Task: estimate the r2SCAN meta-GGA result for tetragonal Ni-Pt-Au compound NiPt2Au in No. 123.
Answer: site moments (Ni) 1.11 μB and site moments (Pt) 0.31 μB